Simulation summary

r2SCAN meta-GGA run on LaCoNiGa5 (C2/c) finished: formation energy = -0.5 eV per atom
SevenNet-l3i5+D3(BJ) (machine-learned potential) run on LiScO2 (R-3m) finished: formation energy = -2.9 eV per atom
MACE-MPA-0 (machine-learned potential) run on Fe3 Mn1 Ni1 Pt1 (No. 6) finished: formation energy = 0.0 eV per atom
HSE06 hybrid DFT run on Cs1 Cu1 In1 Se2 (No. 67) (remark: doubtful: it includes the strain energy of another functional's geometry) finished: formation energy = -0.5 eV per atom
PET-OMat-S (machine-learned potential) run on WAu3Ni (C2/c) finished: formation energy = 0.3 eV per atom
PET-MAD-S 1.6 (machine-learned potential) run on Al2 Ga1 In3 Sb6 (No. 25) finished: formation energy = -0.2 eV per atom
MACE-MPA-0 (machine-learned potential) run on Pb1 S1 Se1 Sr1 (No. 160) finished: formation energy = -1.3 eV per atom
PET-OMAD-S (machine-learned potential) run on Bi3 S2 Sb2 (No. 12) finished: formation energy = -0.1 eV per atom
BEEF-vdW run on O8 P2 Sr1 Zr1 (No. 164) finished: formation energy = -2.9 eV per atom
r2SCAN meta-GGA run on Bi1 La1 Li2 S4 (No. 10) finished: formation energy = -1.5 eV per atom
DFT (PBEsol) run on Al5 As6 In2 Sb1 (No. 160) finished: formation energy = -0.3 eV per atom
r2SCAN meta-GGA run on Pb1 S4 Sn2 Zn1 (No. 10) finished: formation energy = -0.4 eV per atom
DFT (PBEsol) run on Ba1 F6 Rh1 (No. 166) finished: formation energy = -2.5 eV per atom
HSE06+D3(BJ) run on C2 Cu1 N3 (No. 63) (remark: doubtful: it includes the strain energy of another functional's geometry) finished: formation energy = 0.4 eV per atom
rev-vdW-DF2 run on SrAg2SeTe (P3m1) finished: formation energy = -0.8 eV per atom
r2SCAN meta-GGA run on Mg5 Pb1 Se4 Te2 (No. 156) finished: formation energy = -1.1 eV per atom